Simulation summary

Mg3CdHf4Pt6 (space group Pm, #6) was studied in HISS (remark: doubtful: the gap is so narrow that the bands may be crossed or inverted), where its calculated min. direct gap equals 0.404 eV.
Within PBEsol, WRh (space group Pmma, #51) is found to have an enthalpy of formation of -0.20 eV atom⁻¹.
Within rev-vdW-DF2, C7H8Cl2O4 (space group C2, #5) (at p = 2 GPa) (remark: doubtful) is found to have an average electron effective mass of 4.67 m_e.
CrZnO2 (space group R-3m, #166) was studied in PBEsol, where its enthalpy of formation equals -1.46 eV atom⁻¹.
Cs2GeCl5Br (space group I4mm, #107) was studied in PBEsol, where its calculated min. direct gap equals 1.695 eV.
Within r2SCAN, SnSiGeO6 (space group P1, #1) (biaxially strained by +1.6% in the (010) plane) is found to have a strain energy of 0.890 meV per atom and a mean biaxial stress (tension positive) of 0.896 GPa.
BaNi2Sb2 (space group I4/mmm, #139) was studied in PBEsol, where its mean atomic volume equals 22.0 A^3/atom.
Within PBEsol, In5N4P (space group R3m, #160) (uniaxial strain ε = +2% along [11-20]) is found to have a mean atomic volume of 17.3 A^3/atom.